Calculated properties

crystal, space group, system, method, remark, result
TiSi2 (titanium disilicide), "Fddd, no. 70", "iodine interstitial defect, lowest-energy site, I kicks out Si and occupies its site, I coordinated by 5 Ti and 10 Si, host Si displaced off-lattice, I referenced to HI with H2 as by-product", RPBE on rescaled r²SCAN geometries, "not checked against measurements; the small cell strains the interstitial, raising its energy", heat of solution without zero-point correction 5.09 eV; ZPE-corrected solution energy (ZPE from r2SCAN) 5.12 eV
interstitially incorporated Mg in amorphous W2N, -, "seeded in the largest open-volume sites and relaxed, site-averaged", DFT (r2SCAN), "not checked against measurements; a learned potential made the glass; the glass settled further at some sites; an estimate, as the glass settled further at some sites", incorporation energy with respect to bulk Mg -0.28 eV
Co, P63/mmc, "P trapped at a vacancy, ferromagnetic, P next to 12 Co, including the vacancy's formation, P taken from PH3 with release of H2", PBEsol on rescaled RPBE geometries, not checked against measurements, heat of solution without zero-point correction -1.15 eV; ZPE-corrected solution energy (ZPE from RPBE) -1.35 eV
ScAl, "Pm-3m, no. 221", magnesium-for-scandium substitution, PBEsol on r²SCAN geometries, not checked against measurements, dissolution energy of Mg with elemental bulk Mg and Sc as reference states 0.89 eV
amorphous SiO2 with one OH group to six Si (modelled as Si36O75H6), -, "one Cl2 molecule, at one cell's lowest site, centred 3.11 Å from the nearest atom of the undisturbed glass, closest contact Cl to O 2.66 Å", rev-vdW-DF2 on r²SCAN+rVV10 geometries, not checked against measurements; the glass is a bond-switching model, "solution energy (relative to the free gas, negative if bound) -0.49 eV"
extra Ti atom in organosilicate glass (SiCOH) with one methyl group to each Si, -, "charge state q = +2, electron chemical potential at midgap, average over the cells' most stable sites", DD-PBE0 on r²SCAN geometries, not checked against measurements; the glass is a bond-switching model, formation energy with μ_Ti set to the energy of an isolated Ti atom -3.11 eV
ZrB2 (zirconium boride), "P6/mmm, no. 191", "gallium-for-boron substitution, Δμi ≤ 0 and vacancy E_f ≥ 0 as the only bounds on the rich limits, no limits from other compounds", RPBE on r²SCAN geometries, not checked against measurements; may not be converged with the cell's size, heat of solution of bulk gallium at the Zr-rich limit 1.48 eV; heat of solution of bulk gallium at the B-rich limit 2.98 eV
TiSi, Pnma, "Zn on Si's site, rich limits set by the pure elements or spontaneous vacancies, ignoring other compounds", DFT (r2SCAN), not checked against measurements, heat of solution of bulk zinc at the Ti-rich limit -0.50 eV; heat of solution of bulk zinc at the Si-rich limit 1.11 eV
interstitially incorporated Sb in amorphous Ta4N, -, "seeded in the largest open-volume sites and relaxed, site-averaged", RPBE on r²SCAN geometries, not checked against measurements; a learned potential made the glass; the glass settled further at some sites, incorporation energy with respect to bulk Sb 0.05 eV
TiTaN2, I41/amd, "Ge on N's site, an ordered alloy", DFT (r2SCAN), not checked against measurements, "defect formation energy of dissolved Ge, chemical potentials set by bulk Ge and N2 6.42 eV"
RhSi (rhodium monosilicide), "Pnma, no. 62", "V_Si–P complex, 6 Rh and 2 Si around P, counting Si vacancy formation relative to pure Si, P supplied by PH3 with loss of H2", DFT (r2SCAN), not checked against measurements, heat of solution without zero-point correction 0.19 eV; zero-point-corrected energy of solution ΔE_sol 0.01 eV
HfB2 (hafnium diboride), "P6/mmm, no. 191", lithium-for-hafnium substitution, DFT (r2SCAN), not checked against measurements; may not be converged with the cell's size, dissolution energy of Li with elemental bulk Li and Hf as reference states 2.56 eV
interstitially incorporated Co in amorphous Nb2O5, -, "defect charge 0, energetically preferred site of each cell, arithmetic mean over cells", DFT (r2SCAN), not checked against measurements; a learned potential made the glass; charge or spin leaves the guest in some cells, incorporation energy with respect to bulk Co 0.79 eV; formation energy with μ_Co set to the energy of an isolated Co atom -3.83 eV
IrSi (iridium monosilicide), "Pnma, no. 62", magnesium-for-silicon substitution, DFT (r2SCAN), not checked against measurements, dissolution energy of Mg with elemental bulk Mg and Si as reference states 1.53 eV
Ni2Al3, P-3m1, "I trapped at a vacancy of Al, the lowest of the inequivalent Al sites, I next to 5 Ni and 6 Al, including the vacancy's formation, I taken from I2 gas, removed Al referred to the pure element", PBEsol on rescaled r²SCAN geometries, not checked against measurements, heat of solution without zero-point correction 2.77 eV; ZPE-corrected solution energy (ZPE from r2SCAN) 2.79 eV
a-SnO2, -, "one Ne atom, most favorable site in one cell, center to nearest glass atom 1.49 Å before insertion, shortest contact after insertion 2.38 Å for Ne–O", r²SCAN+rVV10, not checked against measurements; a learned potential made the glass; bonds of the glass change, "solution energy (relative to the free gas, negative if bound) 0.54 eV; ZPE correction to the solution energy 0.04 eV"
RuAl (ruthenium monoaluminide), "Pm-3m, no. 221", "vanadium-for-aluminum substitution, Δμi ≤ 0 and vacancy E_f ≥ 0 as the only bounds on the rich limits, no limits from other compounds", PBEsol on r²SCAN geometries, not checked against measurements, heat of solution of bulk vanadium at the Ru-rich limit -1.23 eV; heat of solution of bulk vanadium at the Al-rich limit 0.02 eV
a-In2O3, -, "one H2 molecule, most favorable site in one cell, center to nearest glass atom 2.22 Å before insertion, shortest contact after insertion 2.10 Å for H–O", PBE0-D3(BJ) on r²SCAN+rVV10 geometries, "not checked against measurements; a learned potential made the glass; for the intact gas, which may also react with the glass", "solution energy (relative to the free gas, negative if bound) 0.53 eV"
MoP (molybdenum monophosphide), "P-6m2, no. 187", "manganese-for-molybdenum substitution, Δμi ≤ 0 and vacancy E_f ≥ 0 as the only bounds on the rich limits, no limits from other compounds", PBEsol on r²SCAN geometries, not checked against measurements, heat of solution of bulk manganese at the Mo-rich limit 0.96 eV; heat of solution of bulk manganese at the P-rich limit -0.57 eV
Ti5Si3 (pentatitanium trisilicide), "P6_3/mcm, no. 193", "argon interstitial defect, Ar dissolved from Ar gas into its most stable position, adjacent to 6 Ti", r²SCAN+rVV10 on rescaled r²SCAN geometries, not checked against measurements, heat of solution without zero-point correction 4.66 eV; ZPE-corrected solution energy (ZPE from r2SCAN) 4.70 eV
WN, Pm-3m, "C trapped at a vacancy of N, C next to 4 W, including the vacancy's formation, C taken from diamond, removed N referred to the pure element", r²SCAN+rVV10 on rescaled r²SCAN geometries, not checked against measurements, heat of solution without zero-point correction 2.29 eV
Mo3Al, "Pm-3n, no. 223", scandium-for-molybdenum substitution, RPBE on r²SCAN geometries, not checked against measurements, dissolution energy of Sc with elemental bulk Sc and Mo as reference states 0.56 eV
a-GeSe2, -, "one CH4 molecule, most favorable site in one cell, center to nearest glass atom 3.43 Å before insertion, shortest contact after insertion 2.87 Å for H–Se", r²SCAN on r²SCAN+rVV10 geometries, not checked against measurements; a learned potential made the glass, "solution energy (relative to the free gas, negative if bound) 0.03 eV"
MoSi2 (moly disilicide), "I4/mmm, no. 139", "fluorine interstitial defect, minimum-energy position, for HF decomposing to dissolved F and free H2", RPBE on rescaled r²SCAN geometries, not checked against measurements, heat of solution without zero-point correction 5.45 eV; ZPE-corrected solution energy (ZPE from r2SCAN) 5.42 eV
Mo2C (molybdenum hemicarbide), "Pbcn, no. 60", "iron-for-molybdenum substitution, Δμi ≤ 0 and vacancy E_f ≥ 0 as the only bounds on the rich limits, no limits from other compounds", RPBE on r²SCAN geometries, not checked against measurements, heat of solution of bulk iron at the Mo-rich limit 0.84 eV; heat of solution of bulk iron at the C-rich limit 0.57 eV
Ti2N (dititanium nitride), "P4_2/mnm, no. 136", "V_Ti–I complex, I at Ti vacancy, 8 Ti and 2 N neighbours, host N displaced off lattice sites, vacancy formation included, I from HI releasing H2, elemental Ti reference", DFT (r2SCAN), not checked against measurements, heat of solution without zero-point correction 5.31 eV; zero-point-corrected energy of solution ΔE_sol 5.33 eV
an extra Pb atom in organosilicate glass (SiCOH) with CH2 as a quarter of its bridges, -, "charge +1, Fermi level at mid-gap, mean over cells' lowest sites", r²SCAN+rVV10 on r²SCAN geometries, not checked against measurements; the glass is a bond-switching model, incorporation energy with respect to bulk Pb 2.08 eV; formation energy with μ_Pb set to the energy of an isolated Pb atom -1.02 eV
HfC (hafnium(IV) carbide), "Fm-3m, no. 225", titanium-for-hafnium substitution, optB86b-vdW on r²SCAN geometries, not checked against measurements, dissolution energy of Ti with elemental bulk Ti and Hf as reference states 0.56 eV
Mo3Si (trimolybdenum silicide), "Pm-3n, no. 223", tin-for-molybdenum substitution, RPBE on r²SCAN geometries, not checked against measurements, dissolution energy of Sn with elemental bulk Sn and Mo as reference states 3.22 eV
interstitial Ir in borosilicate glass at 4 B : 15 Si, -, "charge state q = +3, electron chemical potential at midgap, average over the cells' most stable sites", PBEsol on r²SCAN geometries, not checked against measurements; the glass is a bond-switching model, incorporation energy with respect to bulk Ir 11.78 eV; formation energy with μ_Ir set to the energy of an isolated Ir atom 3.40 eV
TiC (titanium(IV) carbide), "Fm-3m, no. 225", "bismuth-for-carbon substitution, Δμi ≤ 0 and vacancy E_f ≥ 0 as the only bounds on the rich limits, no limits from other compounds", optB86b-vdW on r²SCAN geometries, not checked against measurements, heat of solution of bulk bismuth at the Ti-rich limit 7.15 eV; heat of solution of bulk bismuth at the C-rich limit 8.01 eV
an extra Ga atom in amorphous ZrO2, -, "charge +3, Fermi level at mid-gap, mean over cells' lowest sites", r²SCAN+rVV10 on r²SCAN geometries, not checked against measurements; a learned potential made the glass, incorporation energy with respect to bulk Ga -1.91 eV; formation energy with μ_Ga set to the energy of an isolated Ga atom -4.94 eV